DFT results

With harmonic transition-state theory on r2SCAN+rVV10//rev-vdW-DF2, we obtain for the reaction RuCp2* → Ru(cyclo[CCHCHCHCH])(Cp)* + H* on Ru(10-15) precovered with 8.9 CO per nm² (cell cross-section 1.69 nm^2) (remark: the same calculation in rev-vdW-DF2 missed its lab check on clean surfaces' barriers; an adsorbate's ring lies on the surface, and has nearly left its metal; may be too fast, as any rise to the separated fragments isn't counted) a log10(k_f/s⁻¹) at 200 °C of 3.1, a log10(k_f/s⁻¹) at 300 °C of 4.9 and a log10(k_f/s⁻¹) at 400 °C of 6.2.